transition-state theory on HSE06-D3(BJ)//r²SCAN+rVV10 predicts that the reaction C3H7* → H* + C3H6(g) (β-hydride elimination; the group's β H atom goes to the Si atom that bore the alkyl) at the two atoms of one dimer (Si-C3H7 and Si-H) on silicon (001)-2x1 passivated with hydrogen except at the sites involved (2.36 nm² cell) (remark: not checked against measurements) has a barrier-crossing rate constant at 400 °C expressed as log10(k/s⁻¹) of -10.1, a barrier-crossing rate constant at 600 °C expressed as log10(k/s⁻¹) of -4.6, a barrier-crossing rate constant at 800 °C expressed as log10(k/s⁻¹) of -1.2 and a barrier-crossing rate constant at 1000 °C expressed as log10(k/s⁻¹) of 1.2.